Simulation summary

amorphous InGaZnO4 of low density (5.53 g/cm³), O atom (bonded to 2 Ga and 1 Zn; 3.85 Å from the defect) at an O vacancy holding one H (charge +1; as H on metal; the missing O was bonded to 1 In, 1 Ga and 1 Zn; nearest metals Zn at 1.9 Å, In at 2.1 Å, Ga at 2.7 Å, Zn at 3.4 Å and Zn at 3.4 Å) / r²SCAN (remark: not checked against measurements; a learned potential made the glass; includes a lasting rearrangement of the glass; without the cell's charged background, about 0.2 eV higher per unit of positive charge; with the core hole its sign may differ) / initial-state chemical shift of the O 1s binding energy from its mean in the defect-free film 0.30 eV / initial-state chemical shift of the O 1s XPS binding energy from the same atom's defect-free value 0.09 eV